Computed values

Y$_2$TeO$_6$ [P2$_1$2$_1$2$_1$, no. 19], interstitial He atom by DFT (r2SCAN) → E$_b$ of one added He atom -0.73 eV, effective volume of one added helium atom 2.6 Å3, Δμ$_{tot}$ of the cell upon incorporation of a single He atom 0.00 μ_B
Ba3Y2Zr2Si16N28 [P3m1], interstitial He by DFT (r2SCAN) → E$_b$ of one added He atom -0.08 eV, effective volume of one added helium atom 0.3 Å3, Δμ$_{tot}$ of the cell upon incorporation of a single He atom 0.00 μ_B
CsZr$_{22}$Si$_{16}$Te$_4$ [Cmmm, no. 65], interstitial He atom by DFT (r2SCAN) → E$_b$ of one added He atom -0.03 eV, effective volume of one added helium atom 1.3 Å3, Δμ$_{tot}$ of the cell upon incorporation of a single He atom 0.00 μ_B
beta-magnesium molybdate, interstitial He atom by DFT (r2SCAN) → E$_b$ of one added He atom -0.22 eV, effective volume of one added helium atom 0.8 Å3, Δμ$_{tot}$ of the cell upon incorporation of a single He atom 0.00 μ_B
Sc$_2$Ti$_3$N$_6$ [C2/m, no. 12], interstitial He atom by DFT (r2SCAN) (remark: in a cell of 22 atoms) → E$_b$ of one added He atom -0.79 eV, effective volume of one added helium atom 2.7 Å3
rock-salt strontium oxide [Fm$\bar{3}$m, no. 225], interstitial He atom by DFT (r2SCAN) → E$_b$ of one added He atom -1.19 eV, effective volume of one added helium atom 5.1 Å3, Δμ$_{tot}$ of the cell upon incorporation of a single He atom 0.00 μ_B
Pd$_3$AlH [P4/mbm, no. 127], interstitial He atom by DFT (r2SCAN) → E$_b$ of one added He atom -3.03 eV, effective volume of one added helium atom 8.6 Å3, Δμ$_{tot}$ of the cell upon incorporation of a single He atom 0.00 μ_B
Lu$_2$IrAl$_3$ [P6$_3$/mmc, no. 194], interstitial He atom by DFT (r2SCAN) (remark: in a cell of 12 atoms) → E$_b$ of one added He atom -2.51 eV, effective volume of one added helium atom 6.1 Å3
Al$_9$O$_{14}$ [C2/m, no. 12], interstitial He atom by DFT (r2SCAN) → E$_b$ of one added He atom -0.45 eV, effective volume of one added helium atom 2.3 Å3, Δμ$_{tot}$ of the cell upon incorporation of a single He atom 0.00 μ_B
Ni5Ir2Al5Si3 [Pmm2], interstitial He by DFT (r2SCAN) → E$_b$ of one added He atom -1.69 eV, effective volume of one added helium atom 3.8 Å3, Δμ$_{tot}$ of the cell upon incorporation of a single He atom 0.00 μ_B
Y$_3$Pa$_3$Hf$_2$O$_{16}$ [C222, no. 21], interstitial He atom by DFT (r2SCAN) (remark: in a cell of 24 atoms) → E$_b$ of one added He atom -0.89 eV, effective volume of one added helium atom 2.4 Å3
Bi2Zr9N6 [P-62m], interstitial He by DFT (r2SCAN) → E$_b$ of one added He atom -0.83 eV, effective volume of one added helium atom 2.8 Å3, Δμ$_{tot}$ of the cell upon incorporation of a single He atom -0.18 μ_B
Na$_3$GaO$_2$(O$_2$) [P$\bar{1}$, no. 2], interstitial He atom by DFT (r2SCAN) → E$_b$ of one added He atom -0.22 eV, effective volume of one added helium atom 1.5 Å3, Δμ$_{tot}$ of the cell upon incorporation of a single He atom 0.00 μ_B
ilmenite-type CuVO$_3$ [R$\bar{3}$, no. 148], interstitial He atom by DFT (r2SCAN) → E$_b$ of one added He atom -1.32 eV, effective volume of one added helium atom 3.7 Å3, Δμ$_{tot}$ of the cell upon incorporation of a single He atom 0.00 μ_B
BaFeN2 [Cmce], interstitial He by DFT (r2SCAN) → E$_b$ of one added He atom -1.10 eV, effective volume of one added helium atom 5.8 Å3, Δμ$_{tot}$ of the cell upon incorporation of a single He atom 0.00 μ_B
half-Heusler TiPdGe, interstitial He atom by DFT (r2SCAN) → E$_b$ of one added He atom -1.34 eV, effective volume of one added helium atom 3.3 Å3, Δμ$_{tot}$ of the cell upon incorporation of a single He atom 0.00 μ_B